Computed values

IrSn2 (space group Fm-3m, #225), +1.5% biaxial (110) strain at constant perpendicular cell length
functional: PET-MAD-S 1.6 (machine-learned potential)
strain energy: 6.880 meV per atom
mean in-plane stress (negative in compression): 3.276 GPa

Ga4BPAs4 (space group Imm2, #44), +2% biaxial (100) strain at constant perpendicular cell length
functional: BLYP
strain energy: 8.114 meV per atom
mean in-plane stress (negative in compression): 2.728 GPa

wolframite InTaO4 (space group P2/c), +1.5% shear strain between [100] and [010]
functional: DFT (PBEsol)
strain energy: 0.624 meV per atom
σ_shear: 1.107 GPa

LaIn2BiSe4 (space group P2/m), +2.4% biaxial strain in the (010) plane
functional: DFT (PBEsol)
strain energy: 7.233 meV per atom
mean in-plane stress (negative in compression): 1.641 GPa

FePt5 (space group C2/m, #12), +1% (100) biaxial strain
functional: MEAM (force field)
strain energy: 2.071 meV per atom
mean in-plane stress (negative in compression): 2.220 GPa

Co2NiCu3Sn2 (space group Pm, #6), -0.5% [001] uniaxial strain
functional: SevenNet-0 (machine-learned potential)
strain energy: 0.107 meV per atom
applied uniaxial stress (σ > 0 for tension): -0.512 GPa

In3AuAl3Ge2 (space group P-62m, #189), +1.2% (10-10) biaxial strain
functional: DFT (r2SCAN)
remark: doubtful
strain energy: 2.099 meV per atom

LiTlTiF6 (space group P312), -1.5% biaxial strain in the (0001) plane
functional: DFT (r2SCAN)
strain energy: 1.656 meV per atom
mean in-plane stress (negative in compression): -0.940 GPa

PtPdSi2 (space group P21/m, #11), +3.6% biaxial (010) strain at constant perpendicular cell length
functional: DFT (r2SCAN)
remark: doubtful
strain energy: 42.45 meV per atom

L12 TiPd3, -3% (111) biaxial strain
functional: MEAM (force field)
strain energy: 28.35 meV per atom
mean in-plane stress (negative in compression): -10.98 GPa

SnAs4Se7 (space group P-3m1, #164), -1.2% [11-20] uniaxial strain
functional: rev-vdW-DF2
strain energy: 0.859 meV per atom
applied uniaxial stress (σ > 0 for tension): -0.955 GPa

L21 TaCo2Al, +1% (110) biaxial strain
functional: MACE-MPA-0 (machine-learned potential)
strain energy: 2.914 meV per atom
mean in-plane stress (negative in compression): 3.523 GPa

IrAsTe (space group Pca21, #29), -0.75% [010] uniaxial strain
functional: PET-MAD-S 1.6 (machine-learned potential)
strain energy: 0.772 meV per atom
applied uniaxial stress (σ > 0 for tension): -1.696 GPa

BiSb3S2Se2Te2 (space group Pm, #6), -3.6% [100] uniaxial strain, lateral dimensions fixed
functional: PET-MAD-S 1.6+D3(BJ) (machine-learned potential)
strain energy: 8.210 meV per atom
applied uniaxial stress (σ > 0 for tension): -2.588 GPa

Cd4S2SeTe (space group P3m1), -2% uniaxial strain along [0001]
functional: DFT (LDA)
strain energy: 2.130 meV per atom
applied uniaxial stress (σ > 0 for tension): -1.216 GPa

Ti2W5 (space group Fmmm, #69), -2.25% biaxial (001) strain at constant perpendicular cell length
functional: PET-OMat-S (machine-learned potential)
strain energy: 28.57 meV per atom
mean in-plane stress (negative in compression): -13.30 GPa